{"formula": "La5GeSe4", "sg": "I4/m", "case": "neutral La vacancy (next to 2 Ge and 4 Se), 30-atom cell", "xc": "PBEsol", "DOS near EF (about ±0.4 eV) [states/eV per atom]": 0.437}
{"formula": "Cd₂Ga₂La₂Zn", "sg": "Cm", "xc": "r2SCAN", "DOS near EF (about ±0.4 eV) [states/eV per atom]": 0.544, "shear modulus (VRH average) [GPa]": 30.70, "E_VRH [GPa]": 79.02, "energy relative to the composition-weighted average of La₂Zn₃Ga₂ and La₂Cd₃Ga₂ in their C2/m forms [meV/atom]": -5.073, "isotropic Poisson ratio (VRH)": 0.287, "longitudinal wave velocity of the polycrystalline aggregate [km/s]": 3.803}
{"formula": "Ge₂Ni₂Pd₄Si", "sg": "Amm2", "xc": "optB86b-vdW", "DOS near EF (about ±0.4 eV) [states/eV per atom]": 0.284}
{"formula": "FeIrPt₆", "sg": "C2/m", "xc": "BLYP", "DOS near EF (about ±0.4 eV) [states/eV per atom]": 0.943, "spin polarization near the Fermi level [%]": 2.14, "largest atomic spin magnetic moment [μB]": 3.120}
{"formula": "WPd6Zn", "sg": "P4/mmm", "case": "neutral W-on-Zn antisite, 32-atom cell", "xc": "HISS", "DOS near EF (about ±0.4 eV) [states/eV per atom]": 0.468}
{"formula": "A15 SnTa₃", "case": "lithium-for-tin substitution (Li_Sn), 1 in every 8 substituted", "xc": "r²SCAN+rVV10+SOC", "DOS near EF (about ±0.4 eV) [states/eV per atom]": 1.019}
{"formula": "B₂Co₈NiSi₄", "sg": "I4̄2m", "xc": "LDA", "DOS near EF (about ±0.4 eV) [states/eV per atom]": 0.845}
{"formula": "BaZnSn2", "sg": "C2/c", "xc": "PBEsol", "remark": "doubtful", "DOS near EF (about ±0.4 eV) [states/eV per atom]": 0.291}
{"formula": "Zr4InN2", "sg": "Cmcm", "case": "neutral N vacancy, 28-atom cell", "xc": "HSE12s", "DOS near EF (about ±0.4 eV) [states/eV per atom]": 0.383}
{"formula": "Ga₄IrPd₃Y₂", "sg": "P4̄m2", "case": "platinum-for-iridium substitution (Pt_Ir), 1 in every 4 substituted", "xc": "rMGGAC", "DOS near EF (about ±0.4 eV) [states/eV per atom]": 0.516}
{"formula": "Mo₂S₁₆TiW₄Zr", "sg": "Amm2", "xc": "OFR2", "DOS near EF (about ±0.4 eV) [states/eV per atom]": 0.273}
{"formula": "N₂SZr₃", "sg": "P6₃/mmc", "xc": "HSE03", "DOS near EF (about ±0.4 eV) [states/eV per atom]": 0.255}